| compound | system | method | remark | ΔG$_{RC}$ relative to isolated reactants (T = 25 °C) [kJ mol⁻¹] | ΔG of TS1 for Si-F bond formation at 25 °C with respect to the separate reactants [kJ mol⁻¹] | Gibbs energy change from the separated reactants to the first intermediate (adduct) at 25 °C [kJ mol⁻¹] | free energy of the second transition state (Si–Si bond breaking) with respect to the isolated reactants at 25 °C [kJ mol⁻¹] | Gibbs free energy change at 25 °C from the separated reactants to the second intermediate, with the bond broken and a new group bonded to the central atom [kJ mol⁻¹] | free energy of the third activated complex (H transfer) relative to the sum of the individual reactant free energies at 25 °C [kJ mol⁻¹] |
|---|---|---|---|---|---|---|---|---|---|
| splitting of the silicon model compound Si(OH)$_3$-SiH$_3$ at the Si-Si bond by the F⁻ anion in water | 3 additional explicit water molecules, 1 M etchant, associative mechanism | PBE0-D3(BJ)/SMD//B3LYP-D4 | this method missed its lab check | 6.8 | 46.0 | 32.2 | 51.3 | 20.9 | 21.1 |